Calculated properties

Formula; Space group; Case; Theory; Remark; Result
amorphous mixed oxide of indium, gallium and zinc in the atomic proportions 1:3:2; -; "H atom (of a hydroxyl; nearest O at 1.013 and 1.62 Å; its O has Ga at 1.97 Å (which has 4 O), Zn at 2.00 Å (4 O), Zn at 2.08 Å (4 O)) at interstitial H (charge +1; as a hydroxyl; nearest metals Ga at 2.5 Å, Zn at 2.6 Å, Zn at 2.6 Å, Zn at 2.7 Å and Zn at 2.7 Å)"; LAK on r2SCAN geometries; "such values missed their lab check, which had only other elements; a learned potential made the glass"; "²H QCC (C_Q) 0.161 MHz; EFG asymmetry parameter η 0.04"
the reaction Co(CO)3(NO)(g) + Al(CH3)3(g) → CoAl(s) + HCN(g) + 4 CO(g) + 5/2 H2(g) + CH3(g); -; -; ωB97M(2) with measured sublimation enthalpies and rev-vdW-DF2's formation energy of the solid; the same calculation in ωB97M-V missed its lab check; ΔH_rxn(298 K) 4.64 eV
amorphous indium-zinc oxide (1:3 In:Zn); -; "In atom (bonded to 6 O; 2.62 Å from the defect) at interstitial H (charge +1; as a hydroxyl; nearest metals Zn at 2.3 Å, Zn at 2.3 Å, Zn at 2.5 Å, Zn at 2.5 Å and In at 2.6 Å)"; LAK on r2SCAN geometries; "such values missed their lab check, which had only other elements; a learned potential made the glass"; ¹¹⁵In nuclear quadrupole coupling constant (C_Q) 134 MHz
H atom transfer from adsorbed CHNH to the Al-terminated Al3Ta(110) surface, leaving CNH*; -; -; rev-vdW-DF2; not checked against measurements; reaction energy with each species adsorbed separately 0.92 eV
Cu2CaP2; I4/mmm; cell and coordinates from the r²SCAN meta-GGA; r2SCAN + Boltzmann transport with a constant mean free path; "this method missed its lab check; the mean Hall coefficient's sign depends on the scattering that is assumed"; "low-field ordinary Hall constant at 295 K for a field applied along the a direction (positive if hole-like) -2.54 ×10⁻¹⁰ m³/C; ordinary weak-field Hall coefficient at 295 K with the field along the c axis (negative for electron-like carriers) -8.96 ×10⁻¹⁰ m³/C; low-field ordinary Hall constant at 295 K, averaged over field directions (positive if hole-like) -4.68 ×10⁻¹⁰ m³/C"
amorphous HfO2 surface bearing 6.7 OH groups per nm²; -; reaction O-H* + ZrCl4 → O-ZrCl3* + HCl (first ligand exchange), A = 1.19 nm² per surface cell; transition-state theory on rev-vdW-DF2//r2SCAN+rVV10; "r2SCAN+rVV10 missed its lab check on barriers; one patch of a glass that a learned potential made; the saddle may be that of another motion"; "log10 of the surface reaction rate constant in s⁻¹, starting from the adsorbed state, at 100 °C -0.4; log10 of the surface reaction rate constant in s⁻¹, starting from the adsorbed state, at 200 °C 2.6; log10 of the surface reaction rate constant in s⁻¹, starting from the adsorbed state, at 300 °C 4.6; log10 of the surface reaction rate constant in s⁻¹, starting from the adsorbed state, at 400 °C 5.9"
Al/Ir-terminated IrAl(110) with adsorbed SiN; -; -; RPBE//rev-vdW-DF2; the same calculation in rev-vdW-DF2 missed its lab check; formation energy taking NH3(g), SiH4(g) and H2(g) as reference states 0.52 eV
the gas-phase ion-pair formation e⁻ + CrOF3 → CrOF2⁺ + F⁻ + e⁻; -; -; CCSD(T)//ωB97X-D3(BJ); "not checked against measurements; some of this molecule's thresholds have a large triples correction; spin-contaminated"; minimum energy thermochemically required for the reaction at 0 K 11.52 eV
bare Cu(111); -; "reaction [C12H28NSi]* + Hf(NMe2)4 → NMe2* + [C12H28NSi]Hf(NMe2)3* (Hf(NMe2)4 = tetrakis(dimethylamido)hafnium) at a full inhibitor layer of (dimethylamino)dimethyl(octyl)silane (bound by SiMe2(nOct)(NMe2) → SiC12H28N* + ½ H2; 1.3 per nm²), 1.48 nm² cell"; r2SCAN+rVV10; not checked against measurements; ΔE_rxn (separated reactants → adsorbed products) 0.38 eV
otherwise H-terminated Si(001)-2×1; -; "band of the rock of BH2 bonded to Ge and Si (mixed with the twist of BH2 bonded to Ge and Si; one mode per cell) at the reacting site after the step B2H6(g) → BH3* + BH3(g) (at the two atoms of one dimer (bare Si and bare Ge)), in-plane cell area of 2.4 nm²"; rev-vdW-DF2; the product may have lower forms; harm. freq. 595 cm⁻¹
reaction Rh(CH2CHCCH2)(Cp)* → Rh(Cp)* + CH2CHCCH2* on Rh(111); -; -; r2SCAN+rVV10//rev-vdW-DF2; "the same calculation in rev-vdW-DF2 missed its lab check; the slab's lower magnetic state isn't used"; activation barrier relative to the adsorbed reactant 0.09 eV
first intermediate in the aqueous cleavage of the Si-O bond of Si(OH)2F-OSi(OH)3 (a cluster model of SiO2) by acid hydrolysis with H3O⁺; -; "3 further explicit waters, etchant at 1 mol/L, associative path; at this point: adduct"; B3LYP-D4/C-PCM; -; distance between the central Si and the leaving O 1.638 angstrom
bixbyite In2O3; Ia-3; Zn on In's site next to interstitial H, charge 0, on the In site with 6 O at 2.13 to 2.23 Å, atom: O with 1 H at 1.01 Å, 3 In at 2.22 to 2.50 Å, 1 Zn at 2.38 Å and 1 O at 2.61 Å, 1.0 Å from the defect; r2SCAN ΔSCF; such values missed their lab check; "binding-energy shift of the O 1s photoemission peak from its position in the defect-free material 1.27 eV; initial-state O 1s binding-energy shift with respect to the pristine crystal 0.70 eV; core-hole screening component of the oxygen 1s XPS chemical shift vs. the defect-free crystal 0.57 eV"
polar orthorhombic (Pca21) ZrO2 with Fe on 18.8% of the cation sites and compensating vacancies on 4.69% of the O sites; -; stress-free, one quasi-random Zr26Fe6O61 cell, single domain, axis 1 the long one and 3 along the polarization as counted from fluorite; DFT (PBEsol); "not checked against measurements; the gap is narrow, which makes responses unsure"; "C11 238 GPa; C22 307 GPa; C33 304 GPa; C23 95 GPa; C13 64 GPa; C12 93 GPa"
4H-SiC(000-1) slab with one H atom bonded to each top-layer C atom; -; -; r2SCAN ΔSCF on r2SCAN+rVV10 geometries; -; "Si 2p3/2 core-level binding energy of an interior atom about 4 Å below the surface (relative to vacuum, calibrated against one experimental peak) 103.43 eV; C 1s core-level binding energy of an interior atom about 4 Å below the surface (relative to vacuum, calibrated against one experimental peak) 285.88 eV"
wurtzite GaN doped with 8.33% B on the cation sites; -; (0001) thin film, in-plane biaxial strain -1%, one Ga44B4N48 quasirandom supercell, homogeneous ferroelectric switching along the path through the planar h-BN-like configuration; HSE06 on r2SCAN+rVV10 geometries; -; theoretical bandgap (at the transition state) 3.61 eV
amorphous InGaZnO4 (cooled at 270 K/ps); -; "Ga atom (bonded to 4 O; 2.55 Å from the defect) at interstitial H (charge -1; as a hydroxyl; nearest metals Zn at 2.4 Å, Ga at 2.4 Å, Ga at 2.5 Å, In at 2.7 Å and Zn at 2.7 Å)"; HSE06 on r2SCAN geometries; "such values missed their lab check; a learned potential made the glass; the structure isn't a minimum in HSE06; it may ionize in a larger cell; metals trap two of the electrons, and in HSE06 such forms are almost never as stable as charge +1"; nuclear quadrupole coupling constant C_Q of ⁷¹Ga 17.4 MHz
cyclic CH2CH2CH2CH2CHCH adsorbed on the Si-terminated TiSi(210) surface (lattice parameters b < c < a); -; -; detailed balance with unit sticking on r2SCAN+rVV10//rev-vdW-DF2; the same calculation in rev-vdW-DF2 missed its lab check on binding energies; "log₁₀ of the desorption rate coefficient in s⁻¹ at 200 °C 7.7; log₁₀ of the desorption rate coefficient in s⁻¹ at 300 °C 9.1; log₁₀ of the desorption rate coefficient in s⁻¹ at 400 °C 10.1"
Si-doped InP (F-43m, 6.25% of In sites substituted, 1.2×10²¹ cm⁻³); -; periodic impurity array (q = 0), undoped r2SCAN+rVV10 latt. params., w/o SOC; TASK on r2SCAN geometries; not checked against measurements; number of free electrons per dopant atom 1
argon–antimony neutral-atom pair in isolation; -; most stable electronic state found, E = 0 for the dissociated atoms; scalar-relativistic PBE0; not checked against measurements; "V(r = 2 Å) 4.556 eV; V(r = 2.2 Å) 2.729 eV; V(r = 2.4 Å) 1.927 eV; V(r = 2.6 Å) 1.133 eV; V(r = 2.8 Å) 0.632 eV; V(r = 3 Å) 0.347 eV"
near-interface Si dangling bond (back bonds: 2 Si, 1 O) in SiO2 on Si(001); -; 1.2 Å into the Si from interface 1, total charge 0, reaction: Si• + H2S → Si-SH + H; r2SCAN+rVV10 + transition-state theory with a kT/h prefactor; "one path at one site in one model; the bonds that change differ from those named; the released atom ends up bonded, not free; not checked against measurements"; "log10 of the ZPE-corrected reverse rate constant in s⁻¹ at 125 °C 1.3; log10 of the ZPE-corrected reverse rate constant in s⁻¹ at 400 °C 6.3"
bare RuAl(110); -; "surface Ru atom (bonded to 6 Al and 4 Ru, and to Zn of the adsorbate; level with the adsorbate-free surface's top heavy atom; one of 2 alike) beside reacted ZnEt2 (split into C2H5Zn (on Ru) and C2H5 (on Ru)), coverage 1.00 per nm²"; PBEsol ΔSCF on r2SCAN+rVV10 geometries; "its lab check passed, but had no case like this; its calibration, in a metal, may not carry over; other products may be lower"; Ru 3d5/2 XPS peak position on a Fermi-referenced binding-energy scale calibrated with one measured line 278.56 eV
hydroxylated monoclinic ZrO2(-111), with 4.5 bridging OH per nm²; -; "O atom (in C6H17N2OZr; bonded to H and Zr, and to Zr of the surface) of the adsorbed product of the step O-Zr(NEtMe)3* + H2O → O-Zr(NEtMe)2(OH)* + HNEtMe (earlier: Zr(NEtMe)4 binds at O-H and loses NEtMe as HNEtMe), coverage 0.75 per nm²"; PBEsol ΔSCF on r2SCAN+rVV10 geometries; "its lab check passed, but had no case like this; the product may have lower forms"; "EB(O 1s) (adsorbate-free surface E_vac = 0, calibrated to one experimental line) 536.54 eV; O 1s binding energy shift relative to the substrate peak 1.71 eV"
CuInP2S6-type monolayer CuInP2S6; -; at +4% biaxial strain, uniform polarization reversal at fixed lattice, at the transition state; r2SCAN+rVV10; not checked against measurements; "shortest In–S bond length for 6-coordinate In 2.61 angstrom; maximum In-S distance for In with 6 neighbors 2.76 angstrom; shortest Cu–S bond length for 6-coordinate Cu 2.31 angstrom; maximum Cu-S distance for Cu with 6 neighbors 3.48 angstrom"
decomposition HCO* → CO* + H* over Si-terminated IrSi(011), indexed with b < a < c; -; -; harmonic transition-state theory on r2SCAN+rVV10//rev-vdW-DF2; the same calculation in rev-vdW-DF2 missed its lab check on barriers; "log10 kf(200 °C) in s⁻¹ 2.8; log10 kf(300 °C) in s⁻¹ 4.7; log10 kf(400 °C) in s⁻¹ 6.1; log10(k_rev/s⁻¹) at 300 °C, per site at unit coverages 2.1"
surface reaction CH2C(ads) → CHC(ads) + H(ads) on C49-TiSi2(021) with Si termination (lattice parameters a < c < b); -; -; RPBE//rev-vdW-DF2; -; activation barrier relative to the adsorbed reactant 0.95 eV
gas-phase reaction PtCl2 → PtCl + Cl; -; -; a collision-limit estimate on r2SCAN-D4//PBE0-D3(BJ); "not checked against measurements; spin-orbit coupling is treated only roughly; the program warned about an electronic state"; "upper bound on log10(k∞/s⁻¹) at 200 °C -24.9; upper bound on log10(k∞/s⁻¹) at 300 °C -17.6; upper bound on log10(k∞/s⁻¹) at 400 °C -12.5"
the gas-phase dissociation VO(NH2) → VO + NH2; -; -; CCSD(T)//ωB97X-D3(BJ); "not checked against measurements; some of this molecule's thresholds have a large triples correction"; 0 K bond dissociation energy 3.41 eV
Cl-covered Al(110) at a coverage of 17.8 Cl atoms/nm², starting from the clean surface; -; surface area of 0.90 nm² per cell; RPBE//r2SCAN+rVV10; "a rebuilt layer, which a real surface needn't reach; r2SCAN+rVV10 missed its lab check on level shifts"; "electron work function 5.73 eV; work function shift with respect to the unmodified surface 1.70 eV"
Si at the (21-31) TB in hcp Ru; -; solute concentration at the boundary of 1 atom/0.93 nm²; r2SCAN meta-GGA; "only its sign was checked against measurements; the host has moments that may be an artifact"; "solute-induced change in the work of separation per solute atom in the Rice-Wang model, solute staying where cleavage leaves it (negative = embrittling) -0.14 eV; change in the Griffith work of interfacial separation due to the solute (solute left at the site where cleavage finds it) -0.02 J m-2"
wurtzite-type AlN(0001) capacitor with Al-terminated CoAl(001) electrodes at zero bias; -; 8 cation planes thick, CsCl-type CoAl strained to fit the film, abrupt single-domain model, at the interface that the polarization points away from; r2SCAN+rVV10; not checked against measurements; "number of contacts per unit area between film N and electrode Al atoms 12.0 per nm²; length of the shortest contact between nitrogen in the film and aluminum in the electrode 1.93 angstrom; mean interfacial bond length between film N and electrode Al 2.02 angstrom; Al(film)–Al(electrode) contacts per unit interface area 6.9 per nm²; minimum Al–Al contact distance across the film/electrode interface 2.83 angstrom; mean interatomic distance for film–electrode Al···Al contacts 2.84 angstrom"
the fcc Rh(111) / D022 Al3Nb(112) junction; -; listed from the bottom up, matched at 13:3 surface cells, strained by up to 2.4%, each crystal's close-packed rows turned from the last one's by 21°; RPBE; "the same calculation in r2SCAN missed its lab check; an idealized interface"; work of adhesion between bottom Rh and top Al3Nb 3.56 J m-2